DFT results

the gas-phase reaction HCl + Si(NH2)(OSiH3)3 → NH3 + SiCl(OSiH3)3, second reactant: a molecular model of an amino group on oxide; surface modeled: silicon oxynitride | CCSD(T)//ωB97X-D3(BJ) (remark: not checked against measurements) | enthalpy of activation at 298 K (singlet pathway, from separated reactants): 11.2 kJ/mol
diffusion of the Sc self-interstitial along the coincidence interface of Al3Sc(111) with Ti-terminated TiN(111), 1:4 supercell match, relative rotation 0°, with the strain (-3.4% and -3.4%) applied to TiN | r2SCAN (remark: this method missed its lab check; an idealized interface; a path might leave an antisite behind; may depend on the cell's width; the defect's lowest form includes an antisite, and might come apart) | minimum migration barrier over directions, relative to the bulk value: 0.12 eV | migration barrier in the easiest direction minus the bulk's, plus the segregation energy: -0.35 eV
Cl-precovered (8.2 nm⁻²), Al-terminated θ-CuAl2(001) with adsorbed Al(CH3)2Cl, surface cell area 1.46 nm² | rev-vdW-DF2 (remark: the surface itself rearranges) | intramolecular Al–C bond length of the adsorbed species: 1.95 Å | intramolecular Al–Cl bond length of the adsorbed species: 2.14 Å
SiN on the (0001) surface of ruthenium | rev-vdW-DF2 | shortest N–Ru bond length between adsorbate and surface: 1.99 Å | shortest Si–Ru bond length between adsorbate and surface: 2.52 Å | intramolecular N–Si bond length of the adsorbed species: 1.81 Å
organosilicate glass (SiCOH) with CH3/Si = 2/3 (Si27C18O45H54 model), one CH4 molecule, diffusion bottleneck in a single cell, its center 1.69 Å from the closest atom of the guest-free glass, closest contact d(H···H) = 2.03 Å | rev-vdW-DF2 on r2SCAN+rVV10 geometries (remark: not checked against measurements; the glass is a bond-switching model) | overall permeation barrier along the optimal minimum-energy path (MEP) through the glass, referenced to the isolated gas species: 0.64 eV | diffusion activation energy E_D (maximum along the most favourable pathway through the glass, measured from the most stable site): 0.80 eV
Pca2_1 HfO2 (001) slab in vacuum (6 cation layers), polar axis c, 1×2 cell, with 2 × (OH⁻ added on the positive face and H⁺ added on the negative face), doped with 1 Nb for Hf and 1 N for O per 52 Å² cell, dopants in the outermost cation layer at the polarization's positive face | r2SCAN+rVV10 (remark: this method missed its lab check; includes a lasting rearrangement of the host) | segregation energy from the film's middle (negative if favorable): -1.242 eV per Nb
AlMe3 adsorbed on amorphous SiO2 with 2.1 OSiMe3 and 2.1 OH per nm², 0.69 intact molecules per nm² | ωB97M-V//r2SCAN+rVV10 (remark: not checked against measurements; distant slab atoms move, so it may depend on the cell's size; one small patch, and a learned potential made the glass; the surface is metastable, as it has a lower form) | adsorption energy referenced to ½ (AlMe3)2: -0.68 eV
dissociation of adsorbed SiIN(CH3)2 into SiN(CH3)2* and I* on Si-terminated TaSi2(10-12) | harmonic transition-state theory on r2SCAN+rVV10//rev-vdW-DF2 (remark: the same calculation in rev-vdW-DF2 missed its lab check on barriers; the surface itself rearranges) | log10 of the reverse rate coefficient in s⁻¹ per surface site at 300 °C, for unit coverages of the reacting species: 3.6
3C-carborundum (space group No. 216), V_Si–O_C center, 3C polytype, charge +1, spin 3/2, about C3v symmetry, nucleus: Si with 4 C at 1.85 to 1.89 Å, 1.85 Å from the atom with the most spin, mean of 3 alike | PBEsol on HSE06 geometries (remark: a state with opposed spins is lower; not HSE06's ground state) | net unpaired spin inside the atomic Voronoi polyhedron: 0.014 electrons
gaseous PbF, name: lead monofluoride | ωB97M-V//ωB97X-D3(BJ) | energy change of the cation on relaxation from the neutral geometry: -0.07 eV | anion energy change on optimisation from the neutral molecule's geometry: -0.06 eV
ZrSi2 (space group Cmcm), P on Si's site, the 4c Si site whose nearest neighbor is Si at 2.60 Å | LAK + defect scattering theory (remark: not checked against measurements) | Δρ_0,avg/c in the dilute limit: 7.94 μΩ cm per at.%
oxygen adatom layer on the silicon-terminated Mo3Si(110) surface, surface cell area 1.35 nm² | r2SCAN+rVV10//rev-vdW-DF2 (remark: not checked against measurements) | adlayer formation energy per adsorbate at 0.7/nm², with gas-phase O2 as the reference state: -3.09 eV
amorphous TiO2 surface bearing 4.1 OH groups per nm², tetrakis(dimethylamido)titanium adsorbed on a full inhibitor layer of (dimethylamino)trimethylsilane (bound by SiMe3(NMe2) + H* → SiC3H9* + C2H7N; 3.4 per nm²), A = 1.46 nm², P = 10 Pa | transition-state theory on optB88-vdW//r2SCAN+rVV10 (remark: not checked against measurements; one patch of a glass that a learned potential made; with estimated vibrations) | log10(equilibrium coverage) of the molecularly adsorbed species at 250 °C, as a fraction of sites and with reactions neglected: -7.0
elementary step TiF4* + SiI3* → TiF3* + SiFI3* on Si-terminated C54-TiSi2(111) | rev-vdW-DF2 (remark: this method puts whole depositions too far uphill) | energy change of the surface reaction, each species adsorbed on its own: 0.55 eV
the gas-phase reaction WCp2H2 + HF → WCpH2F + CpH | transition-state theory on CCSD(T)//PBE0-D3(BJ) (remark: not checked against measurements; the barrier from the reactants' complex may be much higher) | log10 of the pseudo-first-order rate constant in s⁻¹ at 100 Pa of co-reactant and 200 °C: -14.8 | log10 of the pseudo-first-order rate constant in s⁻¹ at 100 Pa of co-reactant and 300 °C: -11.7 | log10 of the pseudo-first-order rate constant in s⁻¹ at 100 Pa of co-reactant and 400 °C: -9.5
w-AlN:Lu with Lu at 16.7% of cation sites, cell relaxed to zero stress, single Al40Lu8N48 SQS, lowest-energy polarization inversion path found with no imposed uniformity, 48 f.u. | HSE06 on r2SCAN+rVV10 geometries (remark: not checked against measurements) | energy barrier for polarization reversal: 71.6 meV per formula unit
amorphous Si3N4, surface groups: 4.3 NH2/nm² + 4.3 NH/nm², reaction N-H* + Hf(MeCp)2Me(OMe) → N-Hf(MeCp)2Me* + MeOH (Hf(MeCp)2Me(OMe) = methoxo(methyl)bis(methylcyclopentadienyl)hafnium) at a full inhibitor layer of acetylacetone (enol) (bound by Hacac + NH2* → C5H7O2* + NH3; 3.4 per nm²), 1.16 nm² supercell | HSE06-D3(BJ)//r2SCAN+rVV10 (remark: not checked against measurements; from a constrained structure, not a true saddle; its edge-sharing tetrahedra may be unusually reactive; one patch of a glass that a learned potential made; the slab has a lower form) | E_TS − E(separated reactants): 7.91 eV | barrier height measured from the adsorbed state: 8.74 eV | shift of the transition-state energy by the inhibitor, inhibited less uninhibited surface, each at its best site: 8.16 eV
near-interface Si dangling bond (back bonds: 2 N, 1 O) in Si2N2O on Si(001), 3.5 Å into the amorphous Si2N2O from interface 1, total charge 0, reaction: Si• + HCl → Si-Cl + H | HSE06 (remark: one path at one site in one model; an end point may not be fully relaxed; more than one step, with one saddle converged; not checked against measurements) | energy of the transition state with respect to the neutral dangling bond plus free HCl: 1.57 eV
a-InGaZnO (In:Ga:Zn = 4:2:3), Zn atom (bonded to 4 O at 1.90 to 2.09 Å), non-defective cell, melt-quench realization 3 | r2SCAN (remark: such values missed their lab check; a learned potential made the glass) | QCC C_Q for Zn-67: 20.0 MHz | quadrupolar asymmetry parameter η_Q: 0.61
alpha-aluminum trifluoride (space group No. 167), N_F defect | HSE06 (remark: this charge state isn't settled) | nearest-neighbour N–F distance, charge state +3: 1.34 Å | displacement of N from the lattice site in charge state +3: 1.34 Å | nearest-neighbour N–Al distance, charge state +1: 2.25 Å | displacement of N from the lattice site in charge state +1: 0.50 Å | nearest-neighbour N–Al distance, charge state -1: 1.79 Å | displacement of N from the lattice site in charge state -1: 0.26 Å
fcc Cu STGB (Σ = 59, rotation axis [11-2], GB plane (7-13)) | RPBE (remark: the same calculation in r2SCAN missed its lab check) | specific grain boundary energy: 0.828 J m⁻²
isolated neutral Sb–Cs atom pair, lowest-energy state found, separate α and β spatial orbitals | scalar-relativistic r2SCAN | number of spin-up minus spin-down electrons with the atoms 0.35 Å apart: 0.00 | number of spin-up minus spin-down electrons with the atoms 0.45 Å apart: 0.00 | number of spin-up minus spin-down electrons with the atoms 0.5 Å apart: 0.00 | number of spin-up minus spin-down electrons with the atoms 0.7 Å apart: 2 | number of spin-up minus spin-down electrons with the atoms 0.8 Å apart: 4 | number of spin-up minus spin-down electrons with the atoms 1 Å apart: 0.00
the reaction Al(C2H5)2* + TiI4* → Al(C2H5)2I* + TiI3* on Al-terminated Al3Ti(110) | r2SCAN+rVV10//rev-vdW-DF2 (remark: the same calculation in rev-vdW-DF2 missed its lab check; may include the slab's own magnetism; the saddle is only one stage's, and another may be higher; DFT didn't follow the whole path) | E_a relative to separately adsorbed reactants: 0.20 eV
a single Mo adatom on W(110) with Pd in a quarter of its top layer | transition-state theory on r2SCAN+rVV10 (remark: not checked against measurements; the added element's arrangement is assumed; the prefactor is assumed, and may be tenfold off) | per-path rate constant for adatom exchange with a surface atom at 25 °C: 6.3e-06 s⁻¹ | per-path rate constant for adatom exchange with a surface atom at 100 °C: 0.023 s⁻¹ | per-path rate constant for adatom exchange with a surface atom at 250 °C: 260 s⁻¹ | per-path rate constant for adatom exchange with a surface atom at 400 °C: 47000 s⁻¹